Simulation summary

PBEsol predicts that a nearest-neighbor Cr$_\text{Ti}$–V$_\text{Ti}$ pair in C54 titanium disilicide (#70) (in the lowest-lying minimum on its diffusion path) (remark: a rival form or path lies close; not checked against measurements) has a defect relaxation volume of -11.0 Å³. rev-vdW-DF2 gives the band of the antisymmetric Si-Cl stretch of Cl bonded to Si (mixed with the skeletal bend at Si bonded to three Cl and O; the lower in wavenumber of 2 such; one mode per cell) at the reacting site after the step O-H* + SiCl4 → O-SiCl3* + HCl on SiO$_2$ (amorphous, surface OH: 4.1 nm⁻²) (1.5 nm² per periodic cell) (remark: one small patch, and a learned potential made the glass; the product may have lower forms) an average length of the stretching bonds of 2.049 Å. RPBE//rev-vdW-DF2 predicts that the reaction CH3CNC* + O* → CH2CNC* + OH* on the Rh(111) surface (remark: not checked against measurements) has a ΔE$_{rxn}$ (species adsorbed separately) of 0.60 eV. ωB97M-V//r2SCAN+rVV10 predicts that the reaction Si3H8(g) + H* → SiH3* + Si2H6(g) (exchange with a surface group; the molecule's Si atom gives one of its own H atoms to the leaving group, and takes the surface's) at a surface Ge atom next to Ge on (2×1) phase of H-covered Si(001) (in-plane supercell area 2.36 nm²) (remark: not checked against measurements) has an adsorption energy before reaction (negative if bound) of -0.61 eV, a reaction energy from separated reactants to separated products of -0.41 eV, an energy of the adsorbed products relative to the separated reactants, before desorption of -0.75 eV and a desorption energy of the gaseous product of 0.33 eV. scalar-relativistic r2SCAN gives an isolated pair of neutral C and Zn atoms (lowest electronic state found, spin-unrestricted) a N↑ − N↓ at 0.4 Å separation of 0.00, a N↑ − N↓ at 0.45 Å separation of 2, a N↑ − N↓ at 0.5 Å separation of 2, a N↑ − N↓ at 0.6 Å separation of 2, a N↑ − N↓ at 0.7 Å separation of 2 and a N↑ − N↓ at 0.8 Å separation of 2. RPBE predicts that Ir on Mo(110) in pseudomorphic registry (remark: the same calculation in r2SCAN+rVV10 missed its lab check on wetting) has a formation energy per atom of monolayer 1 relative to the unstrained bulk metal (negative = wetting) of -0.46 eV, a formation energy per atom of monolayer 2 relative to the unstrained bulk metal of 0.53 eV, a formation energy per atom of monolayer 3 relative to the unstrained bulk metal of 0.25 eV, a first-monolayer wetting energy per unit area relative to the bulk metal (negative = wetting) of -1.03 J/m2, an E$_b$ per atom at 1 ML vs. free atoms (positive = bound) of 6.99 eV and an energy per film atom to move the first monolayer from on top of the substrate to just below its top layer of 0.46 eV. r2SCAN gives Te-doped Si$_3$Ge (P-4m2, 6.25% of Ge sites substituted, 7.5×10²⁰ cm⁻³) (non-SOC calculation, ordered alloy host at its undoped r2SCAN lattice constants, periodic neutral impurity array) (remark: not checked against measurements) a Fermi energy referenced to the CBM (RBA, dopant-free host, same electron density) of 0.539 eV and a N(E$_F$) of the undoped host with rigid bands filled to the same electron concentration of 7e+21 per eV per cm³. B2GP-PLYP-D3(BJ)//ωB97X-D3(BJ) gives gaseous HfF(NH2) (name: amidofluorohafnium) (remark: not checked against measurements) a vertical photodetachment energy of the anion of 0.53 eV. HSE06-D3//r2SCAN+rVV10 predicts that MeOH adsorbed on amorphous Si3N4 with 4.3 NH2 and 4.3 NH per nm² (coverage 0.86 per nm², intact) (remark: not checked against measurements; one small patch, and a learned potential made the glass; the surface is metastable, as it has a lower form) has an adsorbate binding energy E$_b$ (more negative = stronger binding) of -0.76 eV. rev-vdW-DF2 on r2SCAN+rVV10 geometries gives single-atom V on a suspended graphene sheet with a 4O-substituted divacancy rim (remark: the same calculation in r2SCAN+rVV10 missed its lab check) a binding strength at the deepest site, measured from the isolated atom (positive if bound) of 3.33 eV, a penetration transition-state energy vs. free atom of -1.88 eV, an energy at the global minimum site vs. adatom on the pristine sheet of -2.06 eV and a saddle-point energy for permeation through the sheet, relative to an adatom on the pristine sheet of -0.62 eV. RPBE + dilute-defect thermodynamics gives tetragonal AlRe$_2$ (#139) (Re-rich by 0.2 at.%) (remark: the same calculation in r2SCAN missed its lab check on diffusion in compounds; the path's top is no true saddle, so the barrier is a little low) an in-plane (⟂ c) effective diffusion activation energy at 300 °C, Re vacancy mechanism, including formation and migration terms of 4.78 eV. rev-vdW-DF2 predicts that isolated Au atom on a suspended pristine 1H-TaS$_2$ monolayer (remark: not checked against measurements) has an energy barrier for passing through the monolayer from the landing site of 3.33 eV. HSE06 on r2SCAN geometries predicts that amorphous InGaZnO_x (In/Ga/Zn molar ratio 3/1/1) (defect-free) (remark: such values missed their lab check, which had only other elements; a learned potential made the glass) has a ¹¹⁵In C_Q magnitude averaged over sites and over 4 quenched models of 209 MHz, an average absolute indium-115 quadrupole coupling constant C_Q (smallest of 4 quenched samples) of 197 MHz, a mean absolute C_Q(¹¹⁵In), max. of 4 quenched samples of 219 MHz and a scatter (1σ) of the mean size of the quadrupole coupling C_Q of ¹¹⁵In (over 4 quenched samples) of 10 MHz. transition-state theory on r2SCAN+rVV10 (no better than guessing on published processes) gives the initial uptake of dicarbonyl(methylcyclopentadienyl)(nitrosyl)molybdenum with no inhibitor on bare Mo(110) versus amorphous Si$_3$N$_4$ with 4.3 NH$_2$ and 4.3 NH per nm² (P$_{prec}$ = 10 Pa) (remark: this method missed its lab check on sticking probabilities; first steps on ideal surfaces, not a film's selectivity; one patch of a glass that a learned potential made; the slab has a lower form; this approach missed its lab check on selectivity; uptake on Mo(110) may be too high) a log10 uptake rate on Mo(110) minus log10 uptake rate on Si$_3$N$_4$ at 150 °C of 11.4, a log10 uptake rate on Mo(110) minus log10 uptake rate on Si$_3$N$_4$ at 250 °C of 10.3 and a log10 uptake rate on Mo(110) minus log10 uptake rate on Si$_3$N$_4$ at 350 °C of 9.5. ωB97M-V//ωB97X-D3(BJ) predicts that gaseous MoBr4⁻ (quartet, anion of: molybdenum tetrabromide) (remark: the doublet is spin-contaminated, so the true gap may differ much) has an electronic energy difference E(doublet) − E(quartet) of 0.42 eV. scalar-relativistic Hartree-Fock predicts that an isolated pair of neutral Br and Cd atoms (lowest electronic state found, relative to the separate atoms) (remark: not checked against measurements) has an E$_{int}$ at R = 1.3 Å of 52.34 eV, an E$_{int}$ at R = 1.4 Å of 34.60 eV, an E$_{int}$ at R = 1.5 Å of 22.73 eV, an E$_{int}$ at R = 1.6 Å of 14.66 eV, an E$_{int}$ at R = 1.8 Å of 5.365 eV and an E$_{int}$ at R = 2 Å of 1.079 eV. ωB97M-V//ωB97X-D3(BJ) predicts that gaseous AlCl(NH2) (name: amidochloroaluminium) has an Al 3s contribution to the orbital from which the electron is removed in vertical ionisation of 46 %, an Al 3p contribution to the orbital from which the electron is removed in vertical ionisation of 25 %, a Cl 3p contribution to the orbital from which the electron is removed in vertical ionisation of 12 %, a N 2p contribution to the orbital from which the electron is removed in vertical ionisation of 4 %, a residual weight of the vertically ionized orbital after projecting out the occupied free-atom shells of 7 % and an RMS radius of the orbital vacated by vertical ionization of 1.7 Å. ωB97X-D3(BJ) predicts that gaseous SnH3(SiMe3)⁻ (doublet, anion of: trihydrido(trimethylsilyl)tin) (remark: the ion is at best metastable) has a largest H–Sn–Si bond angle of 161 °. RPBE predicts that Pd-doped Σ13 (320)[001] symmetric tilt grain boundary in fcc Cu (1 solute atom per 0.69 nm²) (remark: only its sign in r2SCAN was checked against measurements) has a solute-induced change in the work of separation per solute atom in the Rice-Wang model, lowest-energy site on either fracture surface (negative = embrittling) of 0.20 eV. rev-vdW-DF2 gives Ru(acac)2(CO)2 adsorbed on Ru(0001) precovered with 7.5 H per nm² (1.59 nm² cell, acac: acetylacetonate) (remark: this method missed its lab check on clean surfaces) an adsorption energy ΔE$_{ads}$ (exothermic negative) of -2.58 eV and a weakening of adsorption relative to the clean surface (positive if weaker) of 0.30 eV. r2SCAN gives GaAs (F-43m) with S replacing 3.7% of the As atoms (8.1×10²⁰ cm⁻³) (periodically repeated neutral dopants, lattice constants fixed at the undoped r2SCAN values, no SOC) (remark: the same calculation in HSE06 missed its lab check) an absorption-edge blueshift of the pristine host in the rigid-band approximation (RBA) at equivalent electron doping of 0.826 eV, a rigid-band conductivity effective mass of the pure host at the same free-electron density of 0.204 m_e and an unscreened Drude plasma frequency of the pure host with equivalent rigid-band electron doping of 2.34 eV. r2SCAN ΔSCF on r2SCAN+rVV10 geometries gives an F atom (bonded to Hf of the surface) of reacted hexafluorobutadiene (split into C4F5 (on Hf and O) and F (on Hf)) on pristine ($\bar{1}$11) facet of m-HfO$_2$ (0.76 nm⁻² coverage) (remark: its lab check passed, but had no case like this; other products may be lower) a F 1s binding energy (referenced to the vacuum level of the adsorbate-free surface, calibrated to one measured line) of 688.75 eV. scalar-relativistic LDA predicts that a neutral Br atom interacting with a neutral Rb atom in vacuum (head-on approach along the lowest potential curve found, at the stated c.m. energy) (remark: not checked against measurements) has a classical turning point at 1 eV of 2.027 Å, a classical turning point at 3 eV of 1.940 Å, a classical turning point at 10 eV of 1.746 Å, a classical turning point at 30 eV of 1.468 Å, a classical turning point at 100 eV of 1.142 Å and a classical turning point at 300 eV of 0.865 Å. r2SCAN+rVV10 predicts that oxygen vacancy near the a-HfO$_2$/a-In$_3$GaZn$_2$O$_8$ interface (2.8 Å into the amorphous In3GaZn2O8 from interface 2, total charge 0, reaction: the O vacancy + H2 → 2 H on its cations) (remark: one path at one site in one model; not checked against measurements) has an IS energy referenced to the separated reactants, neutral site and gas-phase H$_2$ of 0.55 eV, an energy of the transition state with respect to the neutral site plus free H$_2$ of 1.20 eV and an E$_{FS}$ relative to neutral site + H$_2$(g) of 0.04 eV.